crystal	symmetry	case	functional	remark	result
TiNbCo4Ag2	P-4m2	-	DFT (PBEsol)	-	mean density of states in a window of roughly ±0.4 eV centred on E_F 0.737 states/eV per atom; spin polarisation near the Fermi level -30.67 %; largest on-site spin moment 0.348 Bohr magnetons
FeSi2	P4/mmm	Ti substituting for Si, 1 in 16	hybrid DFT (HSE06)	doubtful: the run may have ended in a false, metastable or unconverged electronic or spin state	mean density of states in a window of roughly ±0.4 eV centred on E_F 0.257 states/eV per atom